DFT results

Formula	Symmetry	System	Functional	Remark	Result
alpha-Al₂O₃	R3̄c	Na_{Al}, charge -1, spin 1/2, about C1 symmetry, nucleus: O with 4 Al at 1.87 to 2.04 Å, 2.18 Å from the atom with the most spin	r2SCAN on HSE06 geometries	-	¹⁷O CQ -4.57 MHz; local spin population from Voronoi analysis 0.267 electrons
monoclinic ZrO₂	-	Ga_{Zr}-C_{O} complex, charge 0, spin 1/2, on the O site with 3 Zr at a mean 2.09 Å, about C1 symmetry, nucleus: O with 1 C at 1.43 Å and 3 Zr at 2.17 to 2.30 Å, 1.43 Å from the atom with the most spin	r2SCAN on HSE06 geometries	this charge is never the stable one	¹⁷O CQ -6.49 MHz; local spin population from Voronoi analysis 0.091 electrons
monoclinic HfO₂	-	Ca_{Hf}-C_{O} complex, charge 0, spin 1, on the O site with 3 Hf at a mean 2.08 Å, about C1 symmetry, nucleus: O with 3 Hf at 2.02 to 2.10 Å, 2.67 Å from the atom with the most spin	DD-PBE0 on HSE06 geometries	the sign means little, as η is near 1	¹⁷O CQ -0.80 MHz
hexagonal La2O3	P-3m1	C on O's site, charge 0, spin 1, on the O site with 6 La at a mean 2.73 Å, about C2h symmetry, nucleus: O with 4 La at 2.36 to 2.43 Å, 4.6 Å from the atom with the most spin, mean of 4 alike	r2SCAN on HSE06 geometries	-	¹⁷O CQ -0.45 MHz; local spin population from Voronoi analysis 0.003 electrons
periclase (MgO)	-	v_{Mg}-N_{O} complex, charge +1, spin 1, about Cs symmetry, nucleus: O with 1 N at 1.30 Å and 4 Mg at 2.16 to 2.45 Å, 1.3 Å from the atom with the most spin	r2SCAN on HSE06 geometries	-	¹⁷O CQ -9.90 MHz; local spin population from Voronoi analysis 0.351 electrons
rutile (TiO₂)	-	Rh_{Ti}, charge +1, spin 1, about Cs symmetry, nucleus: O with 1 Rh at 1.96 Å and 2 Ti at 1.96 to 2.00 Å, 1.96 Å from the atom with the most spin, mean of 4 alike	r2SCAN on HSE06 geometries	-	¹⁷O CQ -4.91 MHz; local spin population from Voronoi analysis 0.090 electrons